{"compound": "h-boron nitride", "space_group": "No. 194", "system": "Mg–C complex (Mg_{B}–C_{B}), at the measured lattice, charge -1, spin 1/2, about C1 symmetry, nucleus: B with 3 N at 1.40 to 1.49 Å, 2.46 Å from the atom with the most spin", "method": "DD-PBE0 on HSE06 geometries", "remark": "this charge is never the stable one", "isotropic hyperfine parameter a for ¹¹B [MHz]": 8.14, "dipolar hyperfine coupling T of ¹¹B (A∥ = a_iso + 2T) [MHz]": 7.63, "e²qQ/h for ¹¹B [MHz]": 2.95, "net unpaired spin inside the atomic Voronoi polyhedron [electrons]": 0.114}